First-principles data

HSE06@PBE run on Li2ZrWO6 (R3), -1.5% biaxial strain in the (0001) plane finished: calculated E_gap = 4.97 eV
GFN1-xTB (tight binding) run on 3R-tungsten disulphide (R3m), biaxial ε_∥ = -2%, (10-10) plane finished: calculated E_gap = 1.69 eV; vs measured: unstrained WS2 (3R, R3m): optical gap 2.07 eV
rSCAN run on Sn2ZrTe4Se2, sheet finished: density of electronic states g(E) within roughly 0.2 eV on either side of the Fermi level = 0.254 states/eV per atom
GW (G0W0@PBE) run on rhombohedral KNbO3 (R3m) finished: calculated direct band gap = 4.824 eV
GGA-PBEsol run on Sr3ZrTi2O9 (P4/mmm), +1% biaxial strain in the (110) plane (remark: doubtful) finished: m_h* (harmonic average over directions) = 1.742 m₀
DFT-LDA run on Ba8NBi4F (C2/m) finished: mean atomic volume = 36.0 A^3/atom
GGA-PBE run on Hf2TaBa3O9 (P4/mmm) (remark: doubtful) finished: density of electronic states g(E) within roughly 0.4 eV on either side of the Fermi level = 0.148 states/eV per atom
r2SCAN+D3(BJ)-ATM run on BaSrTi2O6 (R3m), +2% biaxial strain in the (0001) plane finished: frequency of the lowest Γ-point optical mode (negative values denote imaginary frequencies) = 90.51 cm-1, ⟨ε_∞⟩ = 5.270, static refractive index n(0) averaged over directions = 2.296, birefringence Δn (n_e − n_o) = -0.111; vs measured: Ba0.5Sr0.5TiO3 (alloy, Pm-3m): electronic permittivity 5.72 (298 K, square of refractive index, film deposited at 40% OMR, refractive index squared), refractive index 2.45 (film, at 470 nm, 298 K)
PBE+D3(BJ) run on MgZnCl4 (C2/m), +3.6% biaxial strain in the (100) plane (remark: doubtful) finished: m_h* (harmonic average over directions) = 1.191 m₀
PET-OMat-S (machine-learned potential) run on PbMnCa (P4/nmm) (remark: not the ground state) finished: frequency of the lowest Γ-point optical mode (negative values denote imaginary frequencies) = 56.07 cm-1
RPBE run on FeNiO2 (C2/m), +1% uniaxial strain along [010] finished: highest spin magnetic moment among all atomic sites = 3.457 Bohr magnetons, E_strain = 0.526 meV/atom, axial stress under uniaxial loading (tensile positive) = 1.000 GPa
GGA-PBE run on ordered SnCdSe1.5Te0.5 (Pmmm) finished: density of electronic states g(E) within roughly 0.2 eV on either side of the Fermi level = 0.186 states/eV per atom